crystal, functional, remark, result, experiment
LuSi/Si (110), r²SCAN with HSE06 band edges, this method failed its lab check, electron barrier 0.34 eV; hole barrier 0.78 eV, -
Pd3Sn (100)/In4Se3 (010) interface, r²SCAN+rVV10 with HSE06 band edges, this method failed a lab check: a barrier's change between two metals on one substrate, electron barrier 0.05 eV; hole barrier 0.57 eV, -
TiSi/AlSb (001), r²SCAN with HSE06 band edges, this method failed a lab check: a barrier's change between two contacts on one III–V crystal; this method failed a lab check: a barrier's change between two nitrides or other such compounds on Si or Ge, electron barrier 0.84 eV; hole barrier 0.73 eV, -
ReO3/ZnO (0001), r²SCAN with HSE06 band edges, this method failed its lab check, electron barrier -0.65 eV; hole barrier 3.15 eV, -
Zr3In/AlGaN2 (0001), r²SCAN with HSE06 band edges, this method failed its lab check, electron barrier 1.36 eV; hole barrier 2.82 eV, -
interface between Ti (0001) and zinc blende-type BN (110), r²SCAN+rVV10 with HSE06 band edges, -, electron barrier 3.16 eV, -
PtSn2/InGaAs2 (110), r²SCAN with HSE06 band edges, this method failed its lab check, electron barrier 0.03 eV; hole barrier 0.49 eV, -
Hf on 4H-SiC(000-1), r²SCAN with HSE06 band edges, this method failed its lab check, electron barrier 0.50 eV; hole barrier 2.64 eV, "Hf on SiC (6H): Schottky barrier for electrons 0.97 eV (n-type, I-V)"